a-Al2O3/a-InGaZn4O7 stack, O atom (bonded to 2 Al at 1.78 to 1.81 Å and 1 Zn at 2.20 Å; 4.1 Å from the defect's centre; 0.6 Å into the amorphous Al2O3 from the interface) at an O vacancy with 2 N in place of 2 O beside it (charge +3; spin moment 1 μB; 1.3 Å into the amorphous Al2O3 from the interface) in a stack by PBEsol ΔSCF on HSE06 geometries (remark: atoms' shifts narrowly missed their lab check; one small model of the interface; the mean of any spin-split line; includes a wider rearrangement of the stack; atoms move off their sites) -> ΔEB(O 1s) referenced to the average line position inside the a-Al2O3 layer without the defect 0.34 eV
amorphous In-Zn mixed oxide with a molar In-to-Zn ratio of 1:5, O atom (neighbours Zn at 1.95 Å (which has 5 O), Zn at 1.99 Å (4 O), Zn at 2.02 Å (4 O), In at 2.08 Å (4 O); 2.54 Å from the defect) at interstitial H (charge -1; as H on metal; nearest metals Zn at 1.7 Å, In at 1.9 Å, In at 2.8 Å, Zn at 2.8 Å and Zn at 2.9 Å) by HSE06 ΔSCF on r2SCAN geometries (remark: not checked against measurements; a learned potential made the glass; usually not the lowest form at this charge; without the cell's charged background, about 0.2 eV higher per unit of positive charge) -> core-electron binding energy shift ΔCEBE of O 1s from the O mean in the defect-free film -0.35 eV